DFT results

Within DFT-PBEsol, Ca4TeSe3 (R-3m) (on the lattice of Sr4TeSe3) is found to have a static dielectric constant of 19.0.
CsRbSi2H4 (P1) was studied in DFT-PBEsol, where its static dielectric constant equals 6.3.
orthorhombic Ca2Al2Se5 (Ima2, No. 46) was studied in DFT-PBEsol (remark: doubtful), where its static dielectric constant equals 15.8.
Within DFT-r2SCAN, monoclinic RbLiZnS2 (C2/c, No. 15) is found to have a static dielectric constant of 8.8.
Within DFT-PBEsol, monoclinic KCdClBr2 (P2_1/m, No. 11) is found to have a static dielectric constant of 8.6.
tetragonal MgBeGe2As4 (I-4, No. 82) was studied in DFT-r2SCAN (remark: doubtful), where its static dielectric constant equals 12.8.
Al3GaP3As (Pmm2) was studied in DFT-PBEsol, where its static dielectric constant equals 11.3.
HfZr2TiO8 (P-42m) (-1% biaxial strain in the (100) plane) was studied in DFT-PBEsol, where its static dielectric constant equals 31.1.
Within DFT-r2SCAN, rhombohedral InSbO3 (R3m, No. 160) (6 GPa) is found to have a static dielectric constant of 9.5.
Within DFT-PBEsol, hexagonal SrCdOSe (P6_3mc, No. 186) is found to have a static dielectric constant of 11.5.
Al4AsSb3 (Pmm2) was studied in DFT-PBEsol (remark: doubtful), where its static dielectric constant equals 13.1.
tetragonal SrLa2Se2F4 (I4/mmm, No. 139) was studied in DFT-PBEsol (remark: doubtful), where its static dielectric constant equals 14.8.
Within DFT-r2SCAN, triclinic Li2InAlSeS3 (P1, No. 1) is found to have a static dielectric constant of 7.3.
Within DFT-r2SCAN, Ga2TaBiO8 (Cmmm) (remark: doubtful) is found to have a static dielectric constant of 24.0.
Cs2Na2Mg4As3P (I4mm) (at 8 GPa) was studied in DFT-PBEsol (remark: doubtful), where its static dielectric constant equals 13.1.
TlI (Fm-3m) was studied in DFT-PBEsol, where its static dielectric constant equals 17.8. Experiment gives TlI (orthorhombic, Cmcm) a static permittivity of 20.7 (293 K, at 10 kHz).
orthorhombic Ba4SeTe3 (Cmmm, No. 65) (+0.8% equibiaxial strain in (001)) was studied in DFT-r2SCAN, where its static dielectric constant equals 12.5.
orthorhombic strontium gallate (Pnma, No. 62) was studied in r²SCAN+D3(BJ)-ATM, where its static dielectric constant equals 14.6. As measured, SrGa2O4 (P21/c) has a static permittivity of 9.2 (ceramic, microwave frequency, sintered at 1275 C).
tetragonal Ca2In2O5 (I-42m, No. 121) was studied in DFT-r2SCAN, where its static dielectric constant equals 10.9.
Within DFT-PBEsol, orthorhombic Cd2Mg2S3Se (Pmm2, No. 25) (3 GPa) is found to have a static dielectric constant of 7.8.
rhombohedral LuScAl2O6 (R3, No. 146) was studied in DFT-r2SCAN, where its static dielectric constant equals 15.2.
monoclinic Zr3TiN4O2 (Cm, No. 8) was studied in DFT-PBEsol (remark: doubtful), where its static dielectric constant equals 48.6.
MgCa2F6 (P-31m) was studied in DFT-r2SCAN, where its static dielectric constant equals 6.6.
cubic CaMgGe (F-43m, No. 216) was studied in DFT-PBEsol (remark: doubtful), where its static dielectric constant equals 17.4.